Simulation summary

- O interstitial in amorphous Ga-Zn-O (Ga:Zn = 2:1), at a site where it rests at charge 0 as a peroxide ion, with O bonded to Ga at 1.89 Å, Ga at 2.00 Å, Zn at 2.45 Å, and O bonded to Zn at 1.97 Å, Ga at 2.07 Å, Fermi level at the conduction band minimum, against ½O2: HSE06 (relaxed in HSE06) (remark: a learned potential made the glass; not checked against measurements, and a related check on crystals missed; one site in one model) formation energy (charge 0) 1.12 eV, formation energy (charge -1) 0.15 eV, formation energy (charge -2) -1.77 eV
- F_O in low-density a-InGaZnO4 (5.24 g/cm³), at an O site originally bonded to Ga at 1.87 Å, In at 2.11 Å, In at 2.15 Å, Fermi level at the conduction band minimum, against ½F2 and ½O2: HISS (remark: a learned potential made the glass; not checked against measurements; one site in one model; in a larger cell the conduction band may take its electrons) formation energy (charge -1) 0.88 eV
- adsorbed CH3N(C)CH2CH2N(CH)CH3 on Al/Ni-terminated NiAl(110): RPBE//rev-vdW-DF2 (remark: the same calculation in rev-vdW-DF2 missed its lab check) formation energy (against CH4(g), NH3(g) and H2(g)) 10.00 eV
- an O vacancy near the interface of SiO2 on 4H-SiC(11-20), 2.0 Å into the amorphous SiO2 from interface 1, at a site bonded to 2 Si, Fermi level at the VBM of 4H-SiC, against O2 molecules: HSE (remark: one site in one model; the defect moves or rebonds away from this site; a nearby site is lower; a lower state of another sort isn't counted; not converged with the cell's size; not checked against measurements) formation energy (charge -2) 10.69 eV